Simulation summary

beta-cobalt pyroarsenate in C2/m, No. 12 / HSE06 / largest local spin magnetic moment μ_spin 2.726 μB
MnTiF6 in Fm-3m, -2% uniaxial strain along [111] / PBEsol+U / largest local spin magnetic moment μ_spin 4.245 μB / strain energy E_s 0.422 meV per atom / uniaxial stress (+ tensile, − compressive) -0.440 GPa